Computed values

Formula & Space group & Functional & Remark & Enthalpy of mixing ΔH$_{mix}$ from the Cmcm end members Li$_4$GeO$_4$ and Li$_4$SiO$_4$ [meV per atom] \\
\hline
GeLi$_8$O$_8$Si & Amm2, #38 & MS2 & doubtful: it includes the strain energy of another functional's geometry & 1.537 \\